Compound	Symmetry	Theory	Computed VBM–CBM gap [eV]
monoclinic Zr4Ni8AlGaSb2	C2/m	optPBE-vdW	0.00